First-principles data

A neutral Cu vacancy defect (Vac_{Cu}) in tetragonal Cu₂GaBSe₄ (I4̄) was studied in r2SCAN with the RPA's correction, where its RPA-corrected copper vacancy formation energy equals 0.49 eV.
A neutral Cu vacancy defect (Vac_{Cu}) in stannite-type copper magnesium tin sulfide was studied in r2SCAN with the RPA's correction, where its RPA-corrected copper vacancy formation energy equals 1.02 eV.